Calculated properties

crystal	space group	system	theory	remark	a_iso(¹⁴N) [MHz]	nitrogen-14 anisotropic hyperfine parameter (A∥ − a)/2 [MHz]
beta-trisilicon tetranitride	P6_3/m	substitutional titanium on the silicon site adjacent to a nitrogen vacancy (Ti_Si–V_N), charge 0, spin 1/2, on the N site with 3 Si at a mean 1.73 Å, about Cs symmetry, nucleus: N with 3 Si at 1.76 to 1.77 Å and 1 Ti at 2.75 Å, 2.75 Å from the atom with the most spin	r²SCAN on HSE06 geometries	in a test radical the isotropic part was over 25% off the all-electron value	25.9	2.49